Q: What does HSE06-D3(BJ)//r2SCAN+rVV10 give for the reaction N-H* + Ti(NMe2)4 → N-Ti(NMe2)3* + HNMe2 (first ligand exchange) on GaN(10-10) terminated by Ga–NH2 and N–H groups (one per surface Ga and N, respectively) (calculated in a cell of 0.99 square nanometers) (remark: not checked against measurements; includes a rearrangement after desorption)?
A: The energy of desorption of the volatile reaction product is -0.30 eV.

Task: estimate the rev-vdW-DF2//r2SCAN+rVV10 result for the etch step (*Si)SiH3 + *Ge-H → *Si-*Ge + SiH4(g) (SiH4 leaving, with a neighbour's H; once the site has reacted with 2 H2) on (100)-oriented Si0.5Ge0.5 with a 2×1 surface whose dimer atoms each carry one H (on the Si atom starting with three Si–H bonds (1.48, 1.49, 1.49 Å) and one Si–Si bond (2.35 Å), rupture of the 2.35 Å bond, 1.22 nm² per cell) (remark: r2SCAN+rVV10 missed its lab check on desorption; a better way to the gas may need less; may include the relief of strain in an etched pit; one random arrangement of the alloy).
Answer: E_des of the gaseous product -0.03 eV

Task: estimate the HSE06-D3(BJ)//r2SCAN+rVV10 result for the etch step (*O)3SiCl + HF(g) + NH3(g) → (*O)2SiClF + *OH + NH3(g) (HF breaking the Si-O back bond, with NH3 as the proton's relay) on α-cristobalite SiO2(101) with 4.9 Cl per nm² (1.63 nm² cell) (remark: not checked against measurements; a better way to the gas may need less).
Answer: E_des of the gaseous product 0.62 eV

Q: What does r2SCAN+rVV10 give for the etch step *Ta + *OH + HBr(g) → *Ta-Br + H2O(g) (HBr turning OH into H2O) on amorphous Ta2O5 with 4.7 OH per nm² (at a site with one Ta that starts bonded to O at 1.86, O at 1.90, O at 1.93, O at 1.97, O at 2.16 and O at 2.17 Å, 1.27 nm² cell) (remark: not checked against measurements; a better way to the gas may need less; one patch of a glass that a learned potential made; the surface is metastable, as it has a lower form)?
A: The E_des of the gaseous product is 0.27 eV.